monoclinic Ba2CaCuMn2F14 (C2/c, no. 15)
functional: HSE
calculated minimum direct band gap: 3.87 eV

SnSb2O6 (P-31m)
functional: HSE
calculated band gap: 2.26 eV

cubic Cu3Bi (Pm-3m, no. 221)
functional: r²SCAN
shear elastic modulus: 26.6 GPa
elastic modulus: 73.5 GPa
transverse contraction ratio: 0.38
calculated density: 10.6 g/cc
incompressibility K: 103 GPa
universal anisotropy factor A_U: 0.19

rhombohedral Gd6TcO12 (R-3, no. 148)
functional: r²SCAN
energy above the convex hull: 7 meV/atom
E_coh: 6.69 eV atom⁻¹
calculated density: 7.69 g/cc

monoclinic C8H8CdN4S2 (C2/c, no. 15)
functional: r²SCAN+rVV10
effective mass of electrons at an angle of 11° to [101]: 0.81 m_e
electron effective mass along b: 2.7 m_e
effective mass of electrons at an angle of 2° to [10−1]: 2.8 m_e

CuPS3 (C2/m)
functional: r²SCAN+rVV10
ΔH_f: -0.25 eV atom⁻¹

orthorhombic BaVSeS2 (Amm2, no. 38)
functional: r²SCAN
log-log slope of magnetic moment versus volume: 0.34
incompressibility K: 47.7 GPa

ThHg3 (P63/mmc)
functional: r²SCAN
plasma frequency ω_p: 4.01 eV
√⟨v_F²⟩: 5.53 ×10⁵ m/s
ρλ: 18.1 ×10⁻¹⁶ Ω m²
minimum plasma frequency: 4.00 eV
plasma frequency along the direction where it is highest: 4.02 eV
ρ × λ (best axis): 18.1 ×10⁻¹⁶ Ω m²

Zr4CrZn3 (P4/mmm)
functional: r²SCAN
NN Zr–Cr separation: 2.87 Å
NN Zr–Zn separation: 2.87 Å

orthorhombic TiPO4 (Pnma, no. 62)
functional: r²SCAN+U
Bader volume averaged over Ti sites: 8.7 Å3
Bader volume averaged over P sites: 2.7 Å3
Bader volume averaged over O sites: 15.1 Å3

(O2)RuF5 (Immm)
functional: r²SCAN+rVV10
calculated density: 3.17 g/cc

orthorhombic Tl2Au4S3 (Pmmn, no. 59)
functional: r²SCAN
average electron effective mass: 0.39 m_e

monoclinic Pd3SnSb (Cm, no. 8)
functional: r²SCAN
spectral width of the hyperbolic regime: 0.00 eV
average interband contribution to Im(ε) in the 800–2500 nm range: 34

tetragonal Sm3Si6N11 (P4bm, no. 100)
functional: r²SCAN
atomic volume: 12.2 Å³ per atom

monoclinic Rb2Be(SO4)2·2H2O (P21/c, no. 14)
functional: r²SCAN
NN H–O separation: 0.98 Å
NN S–O separation: 1.46 Å
NN Be–O separation: 1.59 Å
NN Rb–O separation: 2.76 Å

tetragonal U2Co2Sn (P4/mbm, no. 127)
functional: r²SCAN
net magnetic moment μ: 0.60 μB per atom